- tetragonal YCuTe2 (space group P-4m2, no. 115): PBE+D3(BJ) formation energy -0.66 eV/atom
- trigonal Zn2CdSb2 (space group P-3m1, no. 164): r2SCAN meta-GGA density 6.696 g/cm³, mean distance to the nearest neighbour 2.796 Å, lattice constant a 4.325 Å, lattice constant c 7.450 Å, mean distance from the Cd site to its 6 nearest neighbours 3.080 Å
- trigonal ordered ZnS0.625Se0.375 (space group P3m1, no. 156): Stillinger-Weber (force field) volume 21.0 Å³/atom
- L10 FeNi (space group P4/mmm, no. 123): LAK (remark: doubtful: it includes the strain energy of another functional's geometry) energy relative to the C2/m structure -47.15 meV/atom